RPBE//rev-vdW-DF2 gives the reaction Pt(MeCp)* → Pt* + (MeCp)* on Pt(111) (remark: this method puts whole depositions too far uphill) an energy of reaction with all species adsorbed separately of 0.96 eV.